First-principles data

PBEsol gives Pd2CuSn4 [R-3m] an E_f of -0.35 eV per atom.
HSE06 predicts that Al6CaIr [P4/mmm, No. 123] (remark: doubtful: it includes the strain energy of another functional's geometry) has an E_f of -0.49 eV per atom.
LDA predicts that CrSb3S8 [R-3m] (remark: doubtful: it includes the strain energy of another functional's geometry) has an E_f of -0.39 eV per atom.
HSE06 gives CuIrRu8Ni6 [C2/m] an E_f of 0.28 eV per atom.
r2SCAN gives NbV4Pt5 [P4/mmm] an E_f of -0.62 eV per atom.
r2SCAN+SOC gives L12 Ir3V (remark: doubtful: it includes the strain energy of another functional's geometry) an E_f of -0.53 eV per atom.
r2SCAN predicts that Ag6Au8Pt [R-3, No. 148] has an E_f of -0.01 eV per atom.
LDA gives ScTi2Fe3 [P4/mmm] (remark: doubtful: it includes the strain energy of another functional's geometry) an E_f of -0.32 eV per atom.